{"compound": "YNiAu intermetallic", "space_group": "P2_1/c", "method": "rVV10", "mean density of states in a window of roughly ±0.4 eV centred on E_F [states/eV per atom]": 0.671}
{"compound": "bismuth sulfide (Bi3S4)", "space_group": "R-3m", "system": "2D sheet, 2 layers", "method": "HSEsol", "remark": "doubtful", "vacuum work function [eV]": 4.89}
{"compound": "Nb6WZn intermetallic", "space_group": "I4/mmm", "system": "Ga_Zn defect, 1 in 4", "method": "r2SCAN+SOC", "mean density of states in a window of roughly ±0.4 eV centred on E_F [states/eV per atom]": 0.948}
{"compound": "ScPt5Zn4 intermetallic", "space_group": "P4/mmm", "system": "(110) surface plane, 8.2 Å film", "method": "r2SCAN+SOC", "remark": "doubtful: it includes the strain energy of another functional's geometry", "surface energy per unit area [J/m²]": 1.65}
{"compound": "Cs2AlH5", "space_group": "P4/mmm", "method": "DFT-PBEsol", "C44 [GPa]": 21.01, "max. Γ phonon freq. (computed cell) [1/cm]": 1469, "Poisson's ratio ν_H in the Hill approximation": 0.187, "v_L (polycrystal) [km/s]": 3.528, "transverse acoustic velocity v_T in polycrystalline form [km/s]": 2.190, "Θ_D (elastic) [K]": 270.1}
{"compound": "Sr2YTaO6", "space_group": "P21/c", "system": "(010) surface, 11.7 Å film", "method": "DFT (LDA)", "ionization potential [eV]": 5.60}
{"compound": "PdAu4Ag3", "space_group": "I4/mmm", "method": "DFT-PBEsol", "remark": "without LO-TO splitting", "maximum zone-center phonon frequency (no LO-TO splitting) [1/cm]": 175}
{"compound": "Sr2In3 intermetallic", "space_group": "Fdd2", "system": "neutral V_In defect (10-fold site), 30-atom cell", "method": "TM", "mean density of states in a window of roughly ±0.4 eV centred on E_F [states/eV per atom]": 0.583}
{"compound": "La3RhPt2In3 intermetallic", "space_group": "P-62m", "system": "(10-10) surface plane, 6.6 Å film", "method": "hybrid DFT (HSE06)", "theoretical band-gap energy [eV]": 0.00}
{"compound": "cesium cadmium bismuth bromide (CsCdBiBr6)", "space_group": "P312", "system": "(11-20) surface plane, 10.9 Å film", "method": "DFT (r2SCAN)", "ionization potential [eV]": 6.91}
{"compound": "Cu8GaAl2 intermetallic", "space_group": "P-1", "system": "(100) surface plane, 10.6 Å film", "method": "DFT (r2SCAN)", "average nearest-neighbor distance [Å]": 2.483, "separation of the film's two opposite outermost atomic planes [Å]": 9.833, "minimum distance between any two atoms [Å]": 2.389}
{"compound": "zirconium niobium nitride (ZrNb2N3)", "space_group": "P-6m2", "method": "v2-sregTM", "mean density of states in a window of roughly ±0.4 eV centred on E_F [states/eV per atom]": 0.304}
{"compound": "ScCuSnSe2Te", "space_group": "Cmcm", "method": "DFT (r2SCAN)", "formation enthalpy [eV per atom]": -0.86}
{"compound": "In2BiSbTe4", "space_group": "P2/m", "system": "neutral V_Bi defect, 32-atom cell", "method": "hybrid DFT (HSE06)", "theoretical gap between the highest occupied and lowest unoccupied levels [eV]": 0.000}
{"compound": "LaPd6Si4", "space_group": "P-6m2", "method": "DFT (r2SCAN)", "a [Å]": 7.077, "lattice parameter c [Å]": 3.997}
{"compound": "SrInBF6", "space_group": "P1", "method": "hybrid DFT (HSE06)", "theoretical smallest valence-to-conduction band gap at the same k-point [eV]": 3.884}
{"compound": "Nb5Mo4", "space_group": "P-3m1", "method": "DFT (r2SCAN)", "formation enthalpy [eV per atom]": -0.13}
{"compound": "cesium vanadium chloride (CsVCl6)", "space_group": "F-43m", "method": "DFT (LDA)", "remark": "doubtful", "hole effective mass (harmonic mean over directions) [m₀]": 2.959}
{"compound": "iridium zinc boride (Ir2Zn2B)", "space_group": "P4/mbm", "method": "DFT (r2SCAN)", "formation enthalpy [eV per atom]": -0.30}
{"compound": "yttrium orthoaluminate (YAlO3)", "system": "slab model of the (010) surface, about 11 Å thick (on the ordered crystal's own axes), with Se for the outermost O", "method": "HISS", "theoretical smallest valence-to-conduction band gap at the same k-point [eV]": 2.189}
{"compound": "Mn2Ga3 intermetallic", "space_group": "P4/m", "system": "(100) surface plane, 9.0 Å film", "method": "DFT (r2SCAN)", "magnetization M [μ_B/atom]": 1.35}
{"compound": "W2IrRh5 intermetallic", "space_group": "Amm2", "method": "DFT-PBEsol", "mean density of states in a window of roughly ±0.4 eV centred on E_F [states/eV per atom]": 0.676, "Hill shear modulus [GPa]": 166.2, "polycrystalline Young's modulus (Hill) [GPa]": 427.4, "Poisson's ratio ν_H in the Hill approximation": 0.285, "v_L (polycrystal) [km/s]": 5.881, "transverse acoustic velocity v_T in polycrystalline form [km/s]": 3.222}
{"compound": "IrPdCuGa", "space_group": "F-43m", "system": "(110) surface, 10.6 Å film", "method": "HISS", "vacuum work function [eV]": 4.94}
{"compound": "CdHg2STe2", "space_group": "Imm2", "system": "(100) surface, 11.2 Å film", "method": "SCAN+rVV10", "ionization potential [eV]": 5.22}